| crystal | space group | system | theory | result |
|---|---|---|---|---|
| C6H8Al2O4 | P-1 | +2% uniaxial strain along [001] | rVV10 | longest distance from H to its first shell of neighbours 1.097 Å; mean transverse strain -0.684 % |
| C8H6N2O2Te4 | #2 | P = 8 GPa | r2SCAN+D3(BJ) | longest distance from H to its first shell of neighbours 1.090 Å; change in volume -24.03 % |
| C10H6As4O4 | Fmmm | -1.2% biaxial strain in the (001) plane | r2SCAN+D3(BJ) | longest distance from H to its first shell of neighbours 1.076 Å |
| C6H6O4 | P21 | at 1 GPa | r2SCAN+D3(BJ) | longest distance from H to its first shell of neighbours 1.093 Å; change in volume -6.142 % |
| C16H11N3 | #2 | P = 2 GPa | HSE06+D3 | longest distance from H to its first shell of neighbours 1.083 Å; change in volume -11.61 % |
| C14H4Te12 | #2 | P = 3 GPa | r2SCAN+D3(BJ) | longest distance from H to its first shell of neighbours 1.086 Å; change in volume -13.08 % |
| C6H3Cl3 | #15 | P = 1 GPa | HSE06+D3 | longest distance from H to its first shell of neighbours 1.081 Å; change in volume -9.375 % |
| C4H2N4S4 | #15 | P = 1.5 GPa | HSE06+D3 | longest distance from H to its first shell of neighbours 1.082 Å; change in volume -10.60 % |